DFT results

According to r²SCAN, TaWSSe3 (P3m1, #156) (ε_[11-20] = -3%, uniaxial) has a density of states within about 0.2 eV of the Fermi level of 0.422 states/eV per atom.